Relaxed structures from a DFT study of Si on C's site at the C core of the basal 90° Shockley partial in SiC (P63mc)

They can include metastable forms and reference structures, such as a clean host or a free molecule. Learned potentials proposed many of the starting structures, and made any amorphous part.

The defect in the dipole's cell (C447Si449), relaxed in r2SCAN:
896
Lattice="19.5527 -20.1928 -1.5565 17.7566 20.1928 1.5522 0 0 12.3107" pbc="T T T"
C 8.895 -5.509 -0.061
C 17.575 -17.965 -0.014
Si 19.366 -17.342 -0.009
C 19.453 -15.449 -0.01
Si 15.938 -14.796 -0.011
Si 21.241 -14.822 -0.011
C 15.97 -12.906 -0.011
C 21.283 -12.92 -0.013
Si 14.206 -12.277 -0.011
Si 19.512 -12.287 -0.012
Si 24.852 -12.307 -0.019
C 14.206 -10.404 -0.012
C 19.521 -10.395 -0.011
C 24.865 -10.395 -0.014
Si 12.431 -9.795 -0.014
Si 17.743 -9.766 -0.011
Si 23.084 -9.754 -0.012
Si 28.433 -9.757 -0.015
C 12.416 -7.923 -0.02
C 17.723 -7.874 -0.01
C 23.076 -7.843 -0.01
C 28.442 -7.829 -0.009
Si 8.886 -7.358 -0.033
Si 14.175 -7.287 -0.012
Si 19.491 -7.241 -0.01
Si 24.858 -7.196 -0.008
Si 30.234 -7.204 -0.017
C 14.137 -5.41 -0.01
C 19.439 -5.351 -0.008
C 24.83 -5.285 -0.004
C 30.259 -5.287 -0.021
Si 10.648 -4.888 -0.019
Si 5.401 -4.818 -0.024
Si 15.882 -4.752 -0.008
Si 21.204 -4.706 -0.009
Si 32.079 -4.689 -0.012
Si 26.619 -4.617 0.031
C 10.662 -3.052 -0.015
C 5.47 -2.938 -0.031
C 15.788 -2.862 -0.003
C 21.09 -2.811 -0.012
C 32.16 -2.783 -0.017
Si 14.008 -2.262 -0.003
Si 3.77 -2.238 -0.001
Si 19.272 -2.198 -0.007
Si 24.643 -2.116 0.011
Si 30.372 -2.107 -0.029
C 13.836 -0.373 0.01
C 3.987 -0.341 0.034
C 19.064 -0.313 -0.004
C 36 -0.304 -0.007
Si 12.065 0.218 0.033
C 26.564 -2.683 0.091
Si 5.826 0.252 0.076
Si 27.169 0.537 0.37
Si 9.573 0.293 0.934
C 8.056 -3.033 1.358
Si 25.079 0.534 1.403
C 8.999 2.149 1.378
C 20.226 -17.98 1.533
Si 22.035 -17.362 1.537
C 22.117 -15.465 1.529
C 16.805 -15.432 1.527
Si 18.583 -14.808 1.527
Si 23.918 -14.848 1.523
C 13.326 -12.884 1.528
C 18.623 -12.912 1.527
C 23.953 -12.936 1.522
Si 16.856 -12.282 1.527
Si 22.178 -12.293 1.526
C 11.55 -10.414 1.527
C 16.861 -10.399 1.527
C 22.191 -10.393 1.527
C 27.54 -10.404 1.523
Si 9.773 -9.812 1.525
Si 15.085 -9.778 1.527
Si 20.409 -9.761 1.528
Si 25.76 -9.751 1.525
C 9.767 -7.948 1.513
C 15.065 -7.896 1.526
C 20.392 -7.862 1.529
C 25.762 -7.829 1.529
Si 11.534 -7.335 1.523
Si 16.826 -7.258 1.529
Si 22.168 -7.225 1.529
Si 27.549 -7.186 1.535
C 6.251 -5.46 1.517
C 11.517 -5.476 1.523
C 16.776 -5.373 1.532
C 22.12 -5.33 1.531
C 27.556 -5.266 1.546
Si 8.024 -4.885 1.452
Si 13.249 -4.792 1.527
Si 18.53 -4.727 1.531
Si 23.893 -4.675 1.533
Si 29.383 -4.655 1.532
C 2.883 -2.87 1.541
C 13.179 -2.901 1.535
C 18.418 -2.834 1.533
C 23.777 -2.781 1.535
C 29.453 -2.758 1.533
Si 6.333 -2.37 1.513
Si 11.407 -2.318 1.52
Si 16.618 -2.218 1.54
Si 21.942 -2.175 1.532
Si 33.113 -2.173 1.527
C 11.22 -0.421 1.544
C 1.325 -0.317 1.55
C 21.696 -0.293 1.529
C 33.354 -0.281 1.5
Si 19.898 0.328 1.539
Si 35.154 0.336 1.524
Si 29.923 0.394 1.524
C 14.384 2.177 1.548
C 19.727 2.22 1.54
Si 5.175 2.801 1.544
Si 10.768 2.784 1.511
Si 16.157 2.821 1.544
Si 21.471 2.865 1.539
Si 31.856 2.893 1.544
C 5.246 4.702 1.537
C 10.699 4.679 1.53
C 16.07 4.713 1.541
C 21.397 4.749 1.544
C 31.92 4.779 1.543
Si 7.054 5.312 1.512
Si 12.477 5.327 1.539
Si 17.84 5.355 1.542
Si 28.426 5.456 1.548
C 7.077 7.234 1.529
C 12.448 7.234 1.54
C 17.799 7.25 1.543
C 23.119 7.281 1.547
C 28.426 7.32 1.543
Si 10.656 7.858 1.538
Si 16.014 7.871 1.542
Si 21.342 7.886 1.544
Si 26.651 7.913 1.549
C 10.658 9.776 1.542
C 16.007 9.765 1.544
C 21.328 9.764 1.543
C 26.644 9.774 1.539
Si 14.23 10.404 1.543
Si 19.557 10.395 1.543
Si 24.868 10.381 1.541
C 24.867 12.249 1.537
C 14.251 12.31 1.546
C 19.57 12.285 1.544
Si 16.039 12.93 1.546
Si 21.345 12.896 1.542
C 16.093 14.824 1.549
C 21.383 14.777 1.542
Si 17.888 15.449 1.549
Si 27.66 -2.092 1.607
C 16.403 -0.332 1.557
Si 3.127 0.301 1.562
Si 14.584 0.282 1.581
C 3.346 2.193 1.55
C 30.081 2.288 1.558
C 24.911 2.386 1.551
Si 26.662 2.99 1.602
C 26.665 4.845 1.573
Si 23.148 5.403 1.551
C 17.998 17.346 1.554
Si 16.25 17.994 1.551
C 6.478 -0.514 1.655
C 28.154 -0.239 1.737
Si 8.182 -0.449 2.385
Si 8.884 -7.347 3.047
C 8.88 -5.485 3.024
Si 8.839 -2.513 2.976
Si 24.684 -2.119 3.044
C 24.412 -0.237 3
C 30.816 -0.249 3.014
Si 22.557 0.36 3.048
Si 7.951 2.709 2.984
C 7.956 4.642 3.028
C 17.57 -17.964 3.065
Si 19.362 -17.34 3.069
C 19.45 -15.447 3.067
Si 15.948 -14.782 3.066
Si 21.239 -14.821 3.066
C 15.977 -12.898 3.067
C 21.281 -12.918 3.064
Si 14.209 -12.279 3.068
Si 19.51 -12.287 3.066
Si 24.854 -12.308 3.059
C 14.208 -10.407 3.067
C 19.52 -10.395 3.067
C 24.867 -10.396 3.064
Si 12.433 -9.799 3.065
Si 17.742 -9.767 3.067
Si 23.084 -9.754 3.066
Si 28.433 -9.756 3.065
C 12.42 -7.931 3.061
C 17.721 -7.875 3.068
C 23.077 -7.844 3.068
C 28.442 -7.828 3.074
Si 14.175 -7.287 3.064
Si 19.49 -7.242 3.068
Si 24.859 -7.198 3.068
Si 30.234 -7.203 3.075
C 14.136 -5.409 3.065
C 19.437 -5.352 3.07
C 24.832 -5.288 3.069
C 30.261 -5.287 3.084
Si 10.638 -4.864 3.052
Si 5.408 -4.822 3.07
Si 15.877 -4.748 3.07
Si 21.201 -4.708 3.069
Si 32.086 -4.696 3.074
Si 26.622 -4.62 3.075
C 10.616 -2.985 3.058
C 5.492 -2.942 3.081
C 15.774 -2.854 3.076
C 21.083 -2.816 3.07
C 32.179 -2.802 3.078
C 26.572 -2.688 3.078
Si 3.775 -2.247 3.086
Si 13.983 -2.249 3.083
Si 19.268 -2.199 3.073
Si 30.41 -2.111 3.07
C 13.701 -0.367 3.135
C 3.924 -0.347 3.124
C 19.052 -0.315 3.071
C 35.991 -0.302 3.075
Si 0.491 0.321 3.094
Si 17.254 0.311 3.084
Si 32.559 0.361 3.052
C 6.059 2.134 3.071
C 11.655 2.128 3.088
C 17.073 2.204 3.08
C 22.356 2.246 3.08
C 32.708 2.255 3.076
C 27.526 2.376 3.148
Si 13.453 2.784 3.089
Si 18.827 2.843 3.077
Si 24.071 2.929 3.1
Si 34.482 2.871 3.076
Si 29.276 2.998 3.093
C 13.38 4.684 3.08
C 18.742 4.73 3.08
C 24.031 4.8 3.1
C 29.299 4.85 3.083
Si 9.761 5.287 3.066
Si 15.16 5.336 3.082
Si 20.502 5.373 3.082
Si 25.783 5.443 3.107
Si 31.07 5.435 3.082
C 9.758 7.215 3.076
C 15.124 7.24 3.081
C 20.463 7.261 3.082
C 25.77 7.309 3.091
Si 7.978 7.869 3.07
Si 13.336 7.866 3.081
Si 18.684 7.878 3.081
Si 23.994 7.902 3.086
Si 29.311 7.916 3.082
C 13.333 9.771 3.083
C 18.672 9.765 3.082
C 23.983 9.768 3.08
Si 11.554 10.423 3.081
Si 16.898 10.4 3.082
Si 22.211 10.388 3.081
C 11.568 12.346 3.085
C 16.918 12.298 3.084
C 22.215 12.268 3.081
Si 18.698 12.918 3.084
Si 23.989 12.865 3.075
Si 13.366 12.953 3.084
C 18.751 14.808 3.087
C 13.41 14.852 3.085
Si 20.536 15.427 3.085
Si 15.219 15.467 3.087
C 15.324 17.366 3.088
Si 18.903 17.979 3.094
Si 5.703 0.25 3.151
Si 11.814 0.226 3.169
Si 27.874 0.564 3.443
Si 8.345 0.337 4.467
Si 29.967 0.54 4.472
C 20.223 -17.977 4.607
Si 22.03 -17.355 4.612
C 22.116 -15.46 4.604
C 16.802 -15.434 4.605
Si 18.581 -14.808 4.606
Si 23.916 -14.844 4.598
C 13.323 -12.891 4.607
C 18.622 -12.912 4.605
C 23.952 -12.933 4.598
Si 16.856 -12.281 4.606
Si 22.177 -12.292 4.602
C 11.551 -10.414 4.604
C 16.86 -10.398 4.607
C 22.191 -10.392 4.604
C 27.539 -10.404 4.6
Si 9.774 -9.814 4.6
Si 15.085 -9.776 4.605
Si 20.409 -9.76 4.605
Si 25.76 -9.749 4.603
C 9.767 -7.952 4.587
C 15.064 -7.893 4.605
C 20.394 -7.859 4.606
C 25.761 -7.827 4.608
Si 11.532 -7.334 4.595
Si 16.825 -7.257 4.606
Si 22.17 -7.221 4.607
Si 27.544 -7.176 4.613
C 6.251 -5.478 4.602
C 11.515 -5.474 4.591
C 16.774 -5.372 4.608
C 22.127 -5.324 4.607
C 27.534 -5.242 4.625
Si 8.018 -4.907 4.582
Si 13.252 -4.802 4.605
Si 18.529 -4.727 4.609
Si 23.904 -4.668 4.606
Si 29.338 -4.603 4.609
C 8.051 -3.066 4.552
C 2.882 -2.867 4.624
C 13.187 -2.92 4.614
C 18.415 -2.834 4.611
C 23.811 -2.765 4.598
C 29.335 -2.63 4.605
Si 11.419 -2.372 4.63
Si 6.385 -2.307 4.616
Si 16.616 -2.218 4.614
Si 21.953 -2.172 4.601
Si 33.124 -2.174 4.609
C 1.338 -0.317 4.646
C 16.41 -0.331 4.62
C 21.697 -0.293 4.578
C 33.354 -0.282 4.607
Si 14.599 0.286 4.635
Si 19.897 0.328 4.599
Si 35.151 0.337 4.617
Si 25.12 0.387 4.599
C 3.36 2.192 4.638
C 8.803 2.169 4.571
C 14.4 2.181 4.62
C 19.723 2.22 4.614
C 24.958 2.284 4.632
C 30.139 2.39 4.621
Si 10.689 2.711 4.614
Si 5.197 2.789 4.632
Si 16.164 2.825 4.618
Si 21.464 2.865 4.616
Si 31.889 2.936 4.617
C 10.661 4.638 4.614
C 5.254 4.693 4.618
C 16.074 4.715 4.619
C 21.394 4.75 4.62
C 26.663 4.832 4.649
C 31.94 4.808 4.618
Si 7.063 5.301 4.591
Si 12.457 5.305 4.616
Si 17.842 5.357 4.619
Si 23.141 5.415 4.627
Si 28.426 5.446 4.631
C 7.08 7.229 4.605
C 12.439 7.223 4.618
C 17.801 7.252 4.62
C 23.115 7.289 4.624
C 28.426 7.314 4.624
Si 10.654 7.861 4.615
Si 16.015 7.872 4.62
Si 21.34 7.889 4.622
Si 26.652 7.911 4.627
C 10.658 9.778 4.619
C 16.007 9.766 4.621
C 21.327 9.765 4.62
C 26.644 9.77 4.617
Si 14.23 10.407 4.621
Si 19.557 10.396 4.621
Si 24.869 10.38 4.618
C 24.867 12.25 4.613
C 14.25 12.313 4.623
C 19.569 12.286 4.622
Si 16.039 12.931 4.623
Si 21.345 12.896 4.621
C 16.093 14.825 4.625
C 21.386 14.778 4.623
Si 17.888 15.451 4.627
C 17.998 17.349 4.633
Si 16.247 17.995 4.63
Si 27.38 -2.064 4.673
C 6.574 -0.401 4.692
Si 3.15 0.301 4.675
Si 26.668 2.972 4.675
C 11.018 -0.539 4.835
C 26.894 -0.233 4.799
C 9.489 -0.551 5.57
Si 8.973 -2.392 5.994
C 17.573 -17.964 6.141
Si 19.363 -17.339 6.145
C 19.451 -15.447 6.144
Si 15.938 -14.796 6.144
Si 21.239 -14.819 6.143
C 15.97 -12.906 6.144
C 21.282 -12.918 6.142
Si 14.206 -12.277 6.144
Si 19.511 -12.286 6.143
Si 24.85 -12.301 6.137
C 14.206 -10.405 6.143
C 19.521 -10.395 6.144
C 24.864 -10.392 6.142
Si 12.431 -9.796 6.144
Si 17.743 -9.766 6.144
Si 23.083 -9.752 6.143
Si 28.433 -9.756 6.14
C 12.415 -7.924 6.141
C 17.722 -7.873 6.144
C 23.076 -7.842 6.146
C 28.442 -7.828 6.147
Si 8.887 -7.368 6.129
Si 14.174 -7.286 6.144
Si 19.491 -7.241 6.145
Si 24.858 -7.196 6.147
Si 30.234 -7.203 6.139
C 8.896 -5.525 6.109
C 14.134 -5.408 6.147
C 19.439 -5.351 6.146
C 30.259 -5.287 6.134
Si 10.647 -4.895 6.141
Si 5.405 -4.817 6.138
Si 15.878 -4.75 6.148
Si 21.204 -4.706 6.145
Si 32.079 -4.688 6.144
C 5.485 -2.93 6.139
C 21.09 -2.811 6.142
C 32.159 -2.783 6.138
Si 19.271 -2.198 6.147
Si 30.372 -2.107 6.126
C 19.063 -0.313 6.149
C 24.235 -0.262 6.103
C 30.637 -0.216 6.079
Si 22.493 0.35 6.127
Si 32.49 0.371 6.124
C 11.694 2.126 6.144
Si 7.95 2.771 6.128
C 7.951 4.678 6.144
Si 9.76 5.297 6.15
Si 7.977 7.87 6.149
C 24.83 -5.284 6.152
Si 26.619 -4.617 6.186
C 10.655 -3.061 6.151
C 15.78 -2.858 6.154
C 26.564 -2.683 6.246
Si 13.995 -2.255 6.157
Si 3.784 -2.239 6.167
Si 24.643 -2.115 6.166
C 13.791 -0.366 6.178
C 4.036 -0.344 6.228
C 35.999 -0.303 6.151
Si 11.995 0.228 6.219
Si 0.484 0.324 6.17
Si 17.25 0.311 6.16
C 6.096 2.149 6.189
C 17.072 2.204 6.159
C 22.347 2.246 6.15
C 32.695 2.256 6.155
C 27.514 2.353 6.227
Si 13.47 2.797 6.152
Si 18.828 2.841 6.156
Si 24.066 2.933 6.154
Si 29.267 2.946 6.175
Si 34.477 2.868 6.157
C 13.385 4.691 6.155
C 18.743 4.729 6.158
C 24.028 4.802 6.159
C 29.293 4.819 6.169
Si 15.163 5.34 6.156
Si 20.502 5.372 6.16
Si 25.783 5.441 6.181
Si 31.063 5.424 6.16
C 9.76 7.221 6.154
C 15.125 7.242 6.158
C 20.464 7.261 6.161
C 25.77 7.307 6.168
Si 13.336 7.864 6.156
Si 18.684 7.878 6.16
Si 23.994 7.901 6.163
Si 29.311 7.917 6.16
C 13.334 9.768 6.158
C 18.672 9.765 6.16
C 23.983 9.767 6.158
Si 11.556 10.418 6.159
Si 16.898 10.4 6.16
Si 22.21 10.386 6.159
C 11.574 12.335 6.163
C 16.917 12.298 6.162
C 22.214 12.264 6.159
Si 13.368 12.95 6.164
Si 18.698 12.918 6.162
Si 23.987 12.854 6.155
C 13.415 14.849 6.167
C 18.75 14.808 6.165
Si 20.535 15.429 6.165
Si 15.222 15.466 6.166
C 15.33 17.364 6.169
Si 18.904 17.98 6.176
Si 5.911 0.246 6.282
Si 27.169 0.537 6.526
Si 9.425 0.21 7.383
C 8.069 -3.034 7.534
Si 8.03 -4.884 7.622
Si 25.079 0.534 7.558
C 8.972 2.107 7.586
C 20.222 -17.978 7.686
Si 22.03 -17.356 7.688
C 22.114 -15.461 7.683
C 16.804 -15.432 7.682
Si 18.582 -14.807 7.682
Si 23.913 -14.843 7.677
C 13.326 -12.885 7.684
C 18.623 -12.911 7.682
C 23.95 -12.932 7.677
Si 16.856 -12.282 7.682
Si 22.176 -12.292 7.681
C 11.551 -10.415 7.683
C 16.861 -10.399 7.682
C 22.19 -10.391 7.682
C 27.54 -10.401 7.679
Si 9.774 -9.814 7.683
Si 15.086 -9.779 7.682
Si 20.408 -9.761 7.683
Si 25.76 -9.75 7.681
C 9.769 -7.951 7.674
C 15.066 -7.896 7.681
C 20.392 -7.861 7.684
C 25.762 -7.828 7.685
Si 11.532 -7.33 7.684
Si 16.827 -7.258 7.683
Si 22.168 -7.224 7.684
Si 27.549 -7.185 7.69
C 6.256 -5.46 7.674
C 11.514 -5.468 7.688
C 16.777 -5.373 7.685
C 22.12 -5.33 7.686
C 27.556 -5.266 7.702
Si 13.247 -4.79 7.685
Si 18.531 -4.727 7.685
Si 23.893 -4.675 7.688
Si 29.383 -4.655 7.688
C 2.882 -2.872 7.696
C 13.175 -2.899 7.696
C 18.42 -2.834 7.687
C 23.778 -2.781 7.69
C 29.453 -2.758 7.688
Si 6.368 -2.362 7.682
Si 11.404 -2.313 7.683
Si 16.62 -2.217 7.692
Si 21.942 -2.175 7.686
Si 33.112 -2.173 7.682
C 11.176 -0.42 7.75
C 1.332 -0.316 7.706
C 16.406 -0.331 7.706
C 21.697 -0.293 7.683
C 33.351 -0.281 7.655
Si 3.139 0.305 7.723
Si 14.588 0.286 7.728
Si 19.9 0.328 7.692
Si 35.15 0.337 7.678
Si 29.923 0.394 7.679
C 3.345 2.198 7.707
C 14.39 2.18 7.701
C 19.728 2.22 7.694
C 30.081 2.288 7.713
C 24.911 2.386 7.706
Si 5.174 2.803 7.702
Si 10.758 2.765 7.675
Si 16.16 2.823 7.698
Si 21.471 2.865 7.694
Si 31.856 2.893 7.699
C 5.244 4.705 7.694
C 10.69 4.668 7.688
C 16.071 4.714 7.697
C 21.397 4.749 7.7
C 26.665 4.845 7.729
C 31.92 4.779 7.698
Si 7.049 5.329 7.673
Si 12.472 5.321 7.695
Si 17.841 5.356 7.697
Si 23.148 5.403 7.706
Si 28.426 5.456 7.704
C 7.074 7.245 7.687
C 12.445 7.231 7.696
C 17.799 7.251 7.698
C 23.119 7.281 7.703
C 28.426 7.32 7.699
Si 10.656 7.861 7.694
Si 16.014 7.871 7.698
Si 21.342 7.886 7.7
Si 26.651 7.912 7.704
C 10.658 9.777 7.698
C 16.007 9.766 7.699
C 21.328 9.763 7.699
C 26.645 9.772 7.696
Si 14.23 10.404 7.699
Si 19.558 10.395 7.699
Si 24.867 10.378 7.697
C 24.866 12.244 7.693
C 14.251 12.31 7.702
C 19.57 12.285 7.7
Si 16.039 12.93 7.702
Si 21.346 12.896 7.698
C 16.093 14.824 7.704
C 21.386 14.778 7.7
Si 17.888 15.449 7.705
C 17.998 17.345 7.711
Si 16.25 17.994 7.708
Si 27.66 -2.092 7.762
Si 26.662 2.99 7.757
C 6.737 -0.523 7.904
C 28.154 -0.239 7.893
C 8.264 -0.524 8.616
Si 8.808 -2.356 9.07
Si 7.937 2.733 9.131
C 17.57 -17.964 9.221
Si 19.361 -17.34 9.224
C 19.449 -15.447 9.222
Si 15.948 -14.782 9.222
Si 21.238 -14.82 9.222
C 15.977 -12.898 9.222
C 21.281 -12.918 9.22
Si 14.209 -12.279 9.224
Si 19.51 -12.287 9.222
Si 24.852 -12.306 9.214
C 14.208 -10.406 9.222
C 19.52 -10.395 9.222
C 24.866 -10.394 9.219
Si 12.434 -9.798 9.221
Si 17.742 -9.767 9.222
Si 23.084 -9.754 9.221
Si 28.433 -9.756 9.221
C 12.422 -7.93 9.217
C 17.722 -7.875 9.222
C 23.077 -7.843 9.223
C 28.442 -7.827 9.23
Si 8.884 -7.344 9.205
Si 14.177 -7.287 9.218
Si 19.491 -7.242 9.223
Si 24.859 -7.197 9.224
Si 30.234 -7.203 9.231
C 8.88 -5.482 9.183
C 14.14 -5.411 9.218
C 19.438 -5.353 9.225
C 24.832 -5.288 9.224
C 30.261 -5.287 9.239
Si 5.408 -4.82 9.222
Si 10.62 -4.835 9.206
Si 15.881 -4.749 9.224
Si 21.202 -4.708 9.224
Si 32.086 -4.696 9.229
Si 26.622 -4.62 9.231
C 5.491 -2.941 9.229
C 10.577 -2.939 9.211
C 15.783 -2.856 9.229
C 21.085 -2.816 9.224
C 32.179 -2.802 9.234
C 26.572 -2.687 9.234
Si 13.996 -2.25 9.235
Si 3.778 -2.249 9.234
Si 19.27 -2.2 9.226
Si 24.684 -2.119 9.199
Si 30.41 -2.111 9.225
C 19.056 -0.316 9.224
C 35.986 -0.302 9.227
C 24.412 -0.237 9.155
C 30.815 -0.249 9.17
Si 0.484 0.323 9.243
Si 17.261 0.311 9.233
Si 22.557 0.36 9.203
Si 32.558 0.361 9.207
C 6.062 2.135 9.222
C 11.674 2.122 9.238
C 17.076 2.205 9.234
C 22.355 2.246 9.235
C 32.707 2.255 9.232
Si 13.462 2.786 9.242
Si 18.83 2.844 9.232
Si 34.481 2.871 9.231
Si 29.276 2.998 9.248
C 7.95 4.655 9.184
C 13.381 4.685 9.235
C 18.744 4.731 9.235
C 29.3 4.85 9.238
Si 9.758 5.286 9.221
Si 15.161 5.338 9.236
Si 20.502 5.373 9.237
Si 31.07 5.435 9.237
C 9.757 7.215 9.231
C 15.124 7.241 9.237
C 20.464 7.262 9.238
C 25.77 7.309 9.247
Si 7.977 7.873 9.227
Si 13.335 7.863 9.237
Si 18.684 7.878 9.237
Si 23.994 7.901 9.242
Si 29.311 7.915 9.238
C 13.332 9.769 9.238
C 18.672 9.765 9.237
C 23.983 9.767 9.237
Si 11.553 10.423 9.237
Si 16.899 10.4 9.238
Si 22.211 10.388 9.237
C 11.568 12.346 9.24
C 16.918 12.297 9.24
C 22.216 12.268 9.236
Si 18.698 12.917 9.24
Si 23.99 12.864 9.231
Si 13.366 12.953 9.239
C 18.75 14.807 9.242
C 13.409 14.852 9.24
Si 20.535 15.426 9.241
Si 15.218 15.467 9.242
C 15.321 17.365 9.243
Si 18.904 17.979 9.25
C 13.734 -0.365 9.282
C 3.962 -0.349 9.262
Si 5.758 0.24 9.296
Si 11.87 0.219 9.323
C 27.526 2.376 9.303
Si 24.071 2.929 9.256
C 24.031 4.8 9.256
Si 25.783 5.443 9.263
Si 27.874 0.564 9.598
Si 8.336 0.225 10.412
Si 29.967 0.54 10.628
C 9.769 -7.949 10.742
Si 11.531 -7.326 10.746
C 11.513 -5.459 10.738
Si 8.023 -4.865 10.719
C 8.059 -2.999 10.662
C 21.697 -0.293 10.734
C 8.789 2.094 10.655
Si 10.688 2.689 10.747
Si 7.057 5.307 10.744
C 20.224 -17.978 10.761
Si 22.031 -17.358 10.764
C 22.116 -15.462 10.759
C 16.803 -15.435 10.761
Si 18.582 -14.809 10.762
Si 23.916 -14.845 10.753
C 13.323 -12.891 10.762
C 18.622 -12.913 10.761
C 23.952 -12.934 10.753
Si 16.857 -12.282 10.762
Si 22.177 -12.293 10.758
C 11.551 -10.414 10.759
C 16.861 -10.398 10.762
C 22.191 -10.392 10.76
C 27.539 -10.406 10.756
Si 9.774 -9.812 10.755
Si 15.086 -9.777 10.76
Si 20.409 -9.76 10.761
Si 25.76 -9.751 10.759
C 15.066 -7.894 10.759
C 20.394 -7.86 10.762
C 25.761 -7.827 10.763
Si 16.827 -7.258 10.761
Si 22.171 -7.222 10.762
Si 27.544 -7.176 10.769
C 6.259 -5.464 10.754
C 16.777 -5.373 10.763
C 22.127 -5.325 10.763
C 27.534 -5.242 10.781
Si 13.257 -4.805 10.757
Si 18.531 -4.728 10.764
Si 23.904 -4.668 10.762
Si 29.338 -4.603 10.764
C 2.877 -2.869 10.77
C 13.201 -2.927 10.762
C 18.42 -2.835 10.766
C 23.811 -2.766 10.753
C 29.335 -2.63 10.76
Si 11.441 -2.375 10.769
Si 6.372 -2.301 10.766
Si 16.624 -2.219 10.768
Si 21.953 -2.173 10.757
Si 33.123 -2.174 10.764
Si 27.379 -2.064 10.829
C 6.591 -0.401 10.843
C 1.331 -0.316 10.784
C 16.429 -0.332 10.771
C 33.354 -0.282 10.762
Si 3.139 0.302 10.803
Si 14.629 0.287 10.781
Si 19.897 0.327 10.755
Si 35.15 0.337 10.771
Si 25.119 0.386 10.755
C 3.354 2.193 10.783
C 14.408 2.18 10.773
C 19.722 2.22 10.77
C 24.958 2.284 10.787
C 30.139 2.39 10.777
Si 5.19 2.792 10.778
Si 16.17 2.826 10.773
Si 21.464 2.865 10.771
Si 31.889 2.936 10.773
Si 26.668 2.972 10.831
C 10.656 4.623 10.765
C 5.25 4.696 10.769
C 16.076 4.715 10.773
C 21.394 4.75 10.776
C 26.662 4.832 10.805
C 31.94 4.808 10.774
Si 12.455 5.299 10.771
Si 17.844 5.357 10.774
Si 23.141 5.415 10.782
Si 28.426 5.445 10.787
C 7.077 7.232 10.76
C 12.436 7.219 10.773
C 17.801 7.252 10.775
C 23.115 7.289 10.78
C 28.426 7.313 10.779
Si 10.653 7.859 10.77
Si 16.016 7.872 10.775
Si 21.34 7.889 10.777
Si 26.651 7.911 10.783
C 10.658 9.777 10.774
C 16.007 9.766 10.776
C 21.327 9.766 10.776
C 26.644 9.77 10.774
Si 14.23 10.407 10.776
Si 19.557 10.396 10.777
Si 24.869 10.382 10.774
C 14.25 12.313 10.778
C 19.57 12.286 10.778
C 24.868 12.252 10.769
Si 16.039 12.931 10.778
Si 21.346 12.896 10.776
C 16.092 14.825 10.78
C 21.387 14.777 10.777
Si 17.887 15.45 10.781
C 17.994 17.348 10.785
Si 16.244 17.995 10.783
C 11.105 -0.538 10.932
C 26.893 -0.233 10.954
C 9.585 -0.541 11.525
Si 8.991 -2.363 12.126
C 30.638 -0.216 12.234
Si 7.941 2.742 12.236
C 24.235 -0.262 12.258
Si 0.485 0.322 12.319
Si 17.252 0.31 12.319
Si 22.492 0.35 12.284
Si 32.491 0.371 12.28
C 6.08 2.146 12.331
C 11.698 2.116 12.289
C 17.072 2.203 12.316
C 22.347 2.245 12.306
C 32.695 2.256 12.31
Si 13.476 2.796 12.303
Si 18.828 2.841 12.313
Si 24.066 2.933 12.309
Si 29.267 2.946 12.331
Si 34.478 2.868 12.313
C 7.95 4.659 12.279
C 13.386 4.69 12.31
C 18.743 4.729 12.314
C 24.028 4.801 12.314
C 29.293 4.819 12.324
Si 9.759 5.289 12.3
Si 15.164 5.34 12.31
Si 20.502 5.372 12.315
Si 25.782 5.441 12.336
Si 31.063 5.424 12.315
C 9.758 7.216 12.307
C 15.125 7.241 12.313
C 20.464 7.261 12.316
C 25.769 7.307 12.323
Si 7.977 7.868 12.303
Si 13.336 7.864 12.31
Si 18.684 7.878 12.315
Si 23.994 7.901 12.319
Si 29.311 7.917 12.315
C 13.335 9.768 12.313
C 18.672 9.765 12.315
C 23.984 9.768 12.314
Si 11.556 10.417 12.314
Si 16.898 10.399 12.316
Si 22.211 10.389 12.314
C 11.574 12.334 12.318
C 16.917 12.298 12.317
C 22.217 12.269 12.314
Si 13.368 12.95 12.319
Si 18.698 12.918 12.317
Si 23.992 12.864 12.309
C 13.415 14.849 12.322
C 18.748 14.807 12.318
Si 20.533 15.428 12.317
Si 15.222 15.466 12.321
C 15.329 17.364 12.324
Si 18.9 17.98 12.325
C 27.514 2.353 12.382
